DFT results

We ran PBEsol on carbon atoms randomly occupying silicon lattice sites in cubic CoSi2 in Fm-3m (9% of Si sites, equivalent to 5.8 per 100 total lattice sites) (remark: many defects may have changed form on relaxing; not fully relaxed) and found that its root mean square deviation (RMSD) of atomic positions from the lattice sites is 0.31 angstrom and its largest principal strain against the perfect crystal at equal volume (in any cell, uncertain by up to 2 points) is 1.7 %.